First-principles data

zinc platinum oxide (ZnPtO<sub>3</sub>) [Cmcm], external pressure of 4 GPa | MACE-MPA-0 (machine-learned potential) | V/N 10.3 A^3/atom
Mo4SSe7 [Cm], +0.8% biaxial strain in the (100) plane | LDA (remark: doubtful) | CBM effective mass 0.56 m_e